Calculated properties

MnCr<sub>3</sub>Al<sub>2</sub>B<sub>4</sub> [Cm] / optB88-vdW+SOC (remark: doubtful: it includes the strain energy of another functional's geometry) / energy of mixing from Mn2AlB2 and Cr2AlB2 in the Cmmm structure: -10.74 meV/atom
MnCrAlB<sub>2</sub> [C2/m] / WC (remark: doubtful: it includes the strain energy of another functional's geometry) / energy of mixing from Mn2AlB2 and Cr2AlB2 in the Cmmm structure: -11.33 meV/atom